First-principles data

180° (100) wall between ferroelectric domains of Pca21 orthorhombic ZrO2, with the tetragonal pattern kept and the polar layers in register / LDA on r2SCAN+rVV10 geometries (remark: not checked against measurements) / wall energy 210.1 mJ/m² / barrier for the whole wall to move one step (with oxygen crossing the cation plane) 798.2 mJ/m²
180° (010) wall between ferroelectric domains of Pca21 orthorhombic HfO2, reversed tetragonal pattern, in-register polar layers, locally Pbca, under +1% biaxial strain across the polar axis / r2SCAN (remark: not checked against measurements) / wall energy -3.2 mJ/m² / barrier for the whole wall to move one step (with oxygen crossing the cation plane) 257.1 mJ/m² / change in polarization across the wall (with oxygen crossing the cation plane) 141.5 μC/cm²
180° domain wall on the (31-40) plane in wurtzite AlN, IDB* inversion domain boundary, kinks every 3½ unit cells, wall step by motion of these kinks, biaxial strain of +1% normal to the c axis / HSE06 on r2SCAN+rVV10 geometries (remark: not checked against measurements) / wall energy 262.8 mJ/m² / barrier for the whole wall to move one step 130.9 mJ/m²
180° domain wall on the (31-40) plane in wurtzite BN, IDB* inversion domain boundary, kinks every 3½ unit cells, wall step by motion of these kinks, biaxial strain of +4% normal to the c axis / r2SCAN+rVV10 (remark: not checked against measurements) / wall energy 766 mJ/m² / barrier for the whole wall to move one step 443.9 mJ/m² / field that removes the barrier for the whole wall to move at 0 K 62 MV/cm / change in polarization across the wall 403.4 μC/cm²
180° domain wall on the (21-30) plane in wurtzite ZnO, IDB* inversion domain boundary, kinks every 2½ unit cells, wall step by motion of these kinks, biaxial strain of -2% normal to the c axis / r2SCAN (remark: not checked against measurements) / wall energy 215.7 mJ/m² / barrier for the whole wall to move one step 114.1 mJ/m² / change in polarization across the wall 186.8 μC/cm²
the 180° domain wall on (100) in polar orthorhombic (Pca21) Hf0.5Zr0.5O2, with the tetragonal pattern kept and the polar layers in register, cations ordered in planes that alternate along b / r2SCAN+rVV10 (remark: not checked against measurements) / wall energy 246.7 mJ/m² / barrier for the whole wall to move one step (with oxygen staying in its cation tetrahedron) 90.9 mJ/m² / change in polarization across the wall (with oxygen staying in its cation tetrahedron) 108.1 μC/cm² / expansion across the wall 2 pm
the 180° domain wall on (10-10) in wurtzite Ga0.750La0.250N, the zigzag inversion boundary IDB*, one random arrangement of 216 sites / PBEsol on r2SCAN+rVV10 geometries (remark: not checked against measurements; the walls aren't all flat) / wall energy 90 mJ/m² / mean barrier for the wall to move one step, held flat 375 mJ/m²